DFT results

β-silicon nitride (space group P63/m, No. 176), selenium-on-nitrogen substitution (Se_N), S = 1/2 center of charge -2 and roughly C1 symmetry, on the N site coordinated by 3 Si at 1.74 Å on average; r2SCAN on HSE06 geometries (remark: this charge is never the stable one); net spin on all the N atoms 0.24 electrons; net spin on all the Se atoms 0.13 electrons; net spin on all the Si atoms 0.62 electrons